Simulation summary

orthorhombic NiGe (Pnma), (001) surface, 5.7 Å film; DFT (LDA) (remark: doubtful: it includes the strain energy of another functional's geometry); surface energy σ 1.86 J/m²
Zr3N2 (R-3c), (0001) face, thickness t = 10.5 Å; DFT-PBE; average nearest-neighbor distance ⟨dNN⟩ 2.184 Å; film thickness measured between the outermost atomic centers 9.562 Å; minimum nearest-neighbour distance 2.058 Å
ZnGeN2 (R3m), neutral N self-interstitial (N_i), periodic cell with 28 atoms; mBJ; net magnetic moment of the simulation cell (spin only) 0.999 μB; maximum local spin moment 0.227 μB
Cu2Sb-type AlMnGe, (001) face, thickness t = 17.5 Å; PET-OMat-S (machine-learned potential); surface energy σ 1.11 J/m²